First-principles data

cubic W [Im-3m, No. 229], in compression along [110], other stresses relaxed by r2SCAN → length of the most stretched W–W bond at 10% compressive strain 3.318 Å, length of the most stretched W–W bond at 11.2% compressive strain 3.363 Å, length of the most stretched W–W bond at 12% compressive strain 3.392 Å, length of the most stretched W–W bond at 12.5% compressive strain 3.416 Å, length of the most stretched W–W bond at 13% compressive strain 3.444 Å, length of the most stretched W–W bond at 14% compressive strain 3.518 Å
Ne–Pd pair (neutral atoms, isolated), lowest electronic state found, head-on collision, by centre-of-mass energy by scalar-relativistic PBE0 (remark: not checked against measurements) → closest-approach distance at 1000 eV 0.4845 Å, closest-approach distance at 3000 eV 0.3177 Å
polar orthorhombic (Pca2_1) Hf0.5Zr0.5O2, Y on 3.12% of cation sites, Sc on 3.12% of cation sites, compensating O vacancies on 1.56% of O sites, stress-free, one quasi-random Hf15Zr15YScO63 cell, single domain, axis 1 the long one and 3 along the polarization as counted from fluorite by r2SCAN (remark: not checked against measurements) → 33 component of the piezoelectric strain tensor d -1.5 pm/V, 31 component of the piezoelectric strain tensor d -3.1 pm/V, 32 component of the piezoelectric strain tensor d -2.1 pm/V, 15 component of the piezoelectric strain tensor d -3.0 pm/V, 24 component of the piezoelectric strain tensor d 7.9 pm/V, effective d33,f of a film clamped by its substrate, along c -3.08 pm/V
Si dangling bond (backed by two Si and one O) with added SH near the interface of HfO2/SiO2 on Si(001), 0.6 Å into the Si from interface 1, the upper (001) face of Si against SiO2 by HISS (remark: one site in one model; shallow levels aren't counted; a lower structure may be missing) → equilibrium charge state for any Fermi level position in the Si gap 0.00 e
perovskite SrTiO3 supercell of 8 formula units with 1 Ti replaced by Sc and another 1 by Ta, lowest arrangement found, stress-free, space group P1, pseudocubic axes a ≤ b ≤ c by PBEsol on r2SCAN+rVV10 geometries (remark: this method missed its lab check; functionals give different space groups) → high-frequency dielectric constant along a 5.77, ion-clamped dielectric constant along b 5.79, cc component of the high-frequency dielectric tensor ε_∞ 5.59
dissociative electron ionisation of an isolated NiCl2(AsH3) molecule into NiCl(AsH3)⁺, atomic chlorine and 2 outgoing electrons by PBE0-D3(BJ)//ωB97X-D3(BJ) (remark: not checked against measurements) → 0 K thermochemical limit for the reaction 11.18 eV
amorphous mixed oxide of indium, gallium and zinc in the atomic proportions 10:1:1, In atom (with a share of the trapped electrons; neighbours O at 2.03, 2.15, 2.16 and 2.29 Å; nearest metal In at 3.01 Å; 1.93 Å from the defect) at an O vacancy (charge 0; the missing O was bonded to 4 In; nearest metals In at 1.9 Å, In at 2.1 Å, In at 2.3 Å, In at 2.3 Å and In at 3.4 Å) by r2SCAN (remark: not checked against measurements; a learned potential made the glass; with the core hole its sign may differ) → initial-state In 1s core-level binding energy shift relative to the In average in the defect-free film 0.20 eV, In 1s BE shift (initial state only, same atom, defective minus pristine) 0.24 eV
otherwise uncovered silicon (001) surface with 2×1 periodicity, reaction PHC(CH3)3* → PH* + H* + CH2C(CH3)2(g) (β-hydride elimination; the group's β H atom goes to a surface Si atom that is three or more bonds from its site) at the two atoms of one dimer (Si-PHC(CH3)3 and Si-H), 2.36 nm² cell by transition-state theory on RPBE//r2SCAN+rVV10 (remark: not checked against measurements; the surface rearranged as it relaxed) → lg(k/s⁻¹) at 400 °C 3.3, lg(k/s⁻¹) at 600 °C 5.6, lg(k/s⁻¹) at 800 °C 7.0, lg(k/s⁻¹) at 1000 °C 8.0
one Ag atom on a free-standing octahedral (1T) ZrS2 monolayer missing one S atom from its upper face by RPBE on r2SCAN+rVV10 geometries (remark: the same calculation in r2SCAN+rVV10 missed its lab check) → E_ads at the most favorable site, referenced to the isolated atom, positive for binding 1.81 eV, saddle-point energy for passing through, measured from the free-atom limit 1.16 eV, energy relative to an adatom on the pristine sheet at its deepest site -0.94 eV, ΔE_TS for passing through the sheet (ref. adatom on pristine sheet) 2.03 eV
H-terminated Ge(110) (one H per surface Ge atom), etch step (*Ge)(*GeH)2GeF + HF(g) + NH3(g) → (*Ge)(*GeH)GeF2 + *GeH2 + NH3(g) (HF breaking the Ge-Ge chain bond, with NH3 as the proton's relay), 1.36 nm² cell by transition-state theory on RPBE//r2SCAN+rVV10 (remark: r2SCAN+rVV10 missed its lab check on barriers) → log10(k/s⁻¹) for barrier crossing from the adsorbed state at 25 °C -27.7, log10(k/s⁻¹) for barrier crossing from the adsorbed state at 250 °C -10.6, log10(k/s⁻¹) for barrier crossing from the adsorbed state at 600 °C -1.4
one O atom on free-standing monolayer 1H-MoS2 with O in place of one S of the upper face, at the transition state for passing through by r2SCAN+rVV10 (remark: bonds of the sheet break open; changing places with one of the sheet's atoms may be far easier) → net spin moment 0.00 Bohr magnetons
the reaction cyclo[CH(O)CHCHCHCH]* + O* → cyclo[CCHCH(O)CHCH]* + OH* on Ru(10-11) by r2SCAN+rVV10//rev-vdW-DF2 (remark: not checked against measurements) → reaction energy with each species adsorbed separately 0.47 eV
surface reaction CH3N(CH)CH2_ads → CH3N(CH)CH_ads + H_ads on single-crystal Mo(110) by rev-vdW-DF2 (remark: not checked against measurements) → reaction energy with each species adsorbed separately -0.37 eV
H–P bond cleavage in PH* to form H* and P* on Ni-terminated δ-Ni2Si(100) (axis convention b < a < c) by RPBE//rev-vdW-DF2 (remark: not checked against measurements; the surface itself rearranges) → reaction energy with each species adsorbed separately -0.53 eV
Ne–Ca pair (neutral atoms, isolated), lowest electronic state found, spin-unrestricted by scalar-relativistic r2SCAN → S² expectation value at an internuclear distance of 0.4 Å 2.00, S² expectation value at an internuclear distance of 0.45 Å 2.00, S² expectation value at an internuclear distance of 0.5 Å 2.62, S² expectation value at an internuclear distance of 0.6 Å 2.00, S² expectation value at an internuclear distance of 0.7 Å 2.00, S² expectation value at an internuclear distance of 0.8 Å 2.00
tetragonal HfSiO4 [I41/amd, No. 141], oxygen divacancy, in its lowest form at each charge by HSE06 (remark: not checked against measurements) → (2+/+) level relative to the valence band maximum 3.40 eV, d(E_T − E_V)/dp, +2/+1 level -19 meV/GPa, pressure coefficient of the energy separation from the (+2/+1) level up to the CBM 44 meV/GPa
AlN(10-10), outermost Al atoms each bonded to one NH2, outermost N atoms each bonded to one H, reaction N-AlEt2* + N2H4 → N-AlEt(NHNH2)* + C2H6 (co-reactant's ligand exchange; following N-H* + AlEt3 → N-AlEt2* + C2H6; the grafted Al is bonded to one N and one NH2 of the surface), 0.93 nm² cell by RPBE//r2SCAN+rVV10 (remark: r2SCAN+rVV10 missed its lab check on barriers) → E_a (relative to the adsorbed state) 0.90 eV, energy of the transition state above the separated reactants 0.91 eV, E_b,rev referenced to the adsorbed products 2.16 eV
the gas-phase dissociative electron attachment e⁻ + MoMe(CO) → Mo(CO)⁻ + CH3 by B2GP-PLYP-D3(BJ)//ωB97X-D3(BJ) (remark: not checked against measurements; a ground state's spin is unsure) → 0 K thermochemical limit for the reaction 1.88 eV
[Cu(C3H2O4)(OH)]²⁻(aq), T-shaped, singlet, ligand bound by 2 carboxyl O; ligand, in any protonation state: malonate by ωB97M-V/SMD//B3LYP-D4 with no outer waters → highest occupied orbital eigenvalue ε_H -8.012 eV, LUMO eigenvalue (state may have diffuse character) 0.911 eV, continuum solvation energy -825.9 kJ mol⁻¹, μ (center-of-mass origin) 7.63 D
amorphous indium gallium oxide with an atomic In:Ga ratio of 1:1, In atom (neighbours O at 2.04, 2.11, 2.18, 2.28 and 2.39 Å; H at 1.95 Å; nearest metal Ga at 2.95 Å; 1.95 Å from the defect) at interstitial H (charge 0; as H on metal; nearest metals In at 1.9 Å, Ga at 2.3 Å, In at 2.5 Å, Ga at 2.9 Å and In at 3.1 Å) by LAK on r2SCAN geometries (remark: a learned potential made the glass; the structure isn't a minimum in HSE06; this form is never the stable one in HSE06) → integrated s spin density within the atom's PAW sphere -0.013 electrons, p-projected spin density integrated over the atomic PAW sphere 0.016 electrons, n_d↑ − n_d↓ in the atom's PAW sphere 0.026 electrons
gaseous IrCl2Br, name: bromodichloroiridium by B2GP-PLYP-D3(BJ)//ωB97X-D3(BJ) → electronic energy of the singlet state with respect to the triplet state 0.24 eV, quintet–triplet electronic energy gap (E_Q − E_T) 0.52 eV
a C dangling bond (backed by three Si) near the interface of SiO2 on 4H-SiC(11-20), 0.8 Å into the 4H-SiC from interface 2, total charge 0, reaction: C• + H2 → C-H + H by HISS + transition-state theory with a kT/h prefactor (remark: one path at one site in one model; the same calculation in HSE06 missed its lab check) → log10 of the zero-point-energy-corrected forward reaction frequency in Hz (s⁻¹) at 125 °C 1.3, log10 of the zero-point-energy-corrected forward reaction frequency in Hz (s⁻¹) at 400 °C 6.3, log10 k_r (s⁻¹, ZPE-corrected, T = 125 °C) 3.4, log10 k_r (s⁻¹, ZPE-corrected, T = 400 °C) 7.5
Si0.5Ge0.5(100)-(2×1) with one H per dimer atom, etch step Cl2(g) → Cl (on a further Si) + Cl (on a further Si), with the surface's Ge-Si and Ge-Si parted (the first reaction of Cl2 near the Ge-Ge back bond of (*Ge)2(*SiH)GeH), 1.22 nm² cell by transition-state theory on RPBE//r2SCAN+rVV10 (remark: r2SCAN+rVV10 missed its lab check on barriers; a lower path may exist; another bond may react more easily; one random arrangement of the alloy; the path was followed in a higher electronic state) → log10 of the rate of passing over the activation barrier in s⁻¹ per available site, gas reactant at 1 Torr, 25 °C -5.7, log10 of the rate of passing over the activation barrier in s⁻¹ per available site, gas reactant at 1 Torr, 250 °C -2.1, log10 of the rate of passing over the activation barrier in s⁻¹ per available site, gas reactant at 1 Torr, 600 °C 0.0
InP, phosphorus–indium divacancy, in its lowest form at each charge by HSE06 → defect relaxation volume in charge state -2 at E_F = E_VBM -29.7 Å3, relaxation volume for q = -2, E_F at the CBM -58.1 Å3, biaxial strain coefficient of the defect formation energy ((001) plane, tensile positive), lowest value over all orientations, charge state -2, Fermi energy at the valence-band edge 94 meV/%, max. slope of formation energy vs. (001) biaxial tensile strain across orientational variants of the defect, q = -2, E_F = VBM 170 meV/%, lowest slope of formation energy vs. tensile strain among defect orientations, uniaxial stress along [110], charge -2, Fermi level at the valence band maximum 42 meV/%, max. dE_f/dε over orientations (uniaxial stress ∥ [110], tensile ε > 0, q = -2, E_F = E_VBM) 127 meV/%
orthorhombic Nb2B3 [Cmcm, No. 63] by HSE06 (remark: not checked against measurements) → ballistic conductance per unit area across the (111) plane 0.723 ×10¹⁵ S/m², average Sharvin conductance per unit area over all plane orientations 0.685 ×10¹⁵ S/m²
amorphous InGaZnO4 with 6.9 OH per nm², etch step *In + *OH + HCl(g) → *In-Cl + H2O(g) (HCl turning OH into H2O, with its Cl going to In), 1.16 nm² cell by rev-vdW-DF2//r2SCAN+rVV10 (remark: not checked against measurements; one patch of a glass that a learned potential made; the surface is metastable, as it has a lower form) → ΔE_ads before reaction (negative if bound) -0.43 eV, reaction energy from the separated reactants to the separated products -0.97 eV, E(adsorbed products) − E(separated reactants) -1.42 eV, desorption energy of the gaseous reaction product 0.45 eV
Pb at the Σ9 (221)[1-10] symmetric tilt grain boundary in fcc Al, substituting for Al 2.5 Å from the boundary plane, one solute atom per 0.96 nm² by r2SCAN (remark: this method missed its lab check) → segregation energy relative to a substitutional site in bulk Al (negative = favorable segregation) -0.50 eV
Mn-doped tetragonal (P42/nmc) ZrO2 with Mn on 3.12% of cation sites and compensating vacancies on 1.56% of O sites, stress-free, one quasi-random Zr31MnO63 cell by r2SCAN+rVV10 (remark: not checked against measurements) → isotropic aggregate bulk modulus, (K_V + K_R)/2 185 GPa, Hill-averaged shear modulus 71 GPa
ZB GaN containing 12.5% calcium and 12.5% zirconium (cation basis), stress-free, one quasi-random Ga36Ca6Zr6N48 cell by r2SCAN (remark: not checked against measurements; sensitive to the k-mesh or electronic state) → relative energy with respect to the wurtzite phase 40.3 meV per formula unit
Mn–Ta pair (neutral atoms, isolated), lowest electronic state found, spin-unrestricted by scalar-relativistic r2SCAN → S² expectation value at an internuclear distance of 0.3 Å 2.01, S² expectation value at an internuclear distance of 0.35 Å 6.01, S² expectation value at an internuclear distance of 0.4 Å 6.01, S² expectation value at an internuclear distance of 0.45 Å 2.01, S² expectation value at an internuclear distance of 0.5 Å 2.02, S² expectation value at an internuclear distance of 0.6 Å 2.01
tetragonal (P42/nmc) ZrO2 with Gd on 3.12% of the cation sites and Ta on 3.12% of the cation sites, stress-free, one quasi-random Zr30GdTaO64 cell by r2SCAN (remark: the same calculation in r2SCAN+rVV10 missed its lab check) → relative energy (polar Pca2_1 phase = 0) 26.7 meV per formula unit
an extra Mo atom in amorphous HfSiO4, charge +3, Fermi level at mid-gap, mean over cells' lowest sites by DD-PBE0 on r2SCAN geometries (remark: not checked against measurements; a learned potential made the glass) → solution energy referenced to the isolated Mo atom -4.20 eV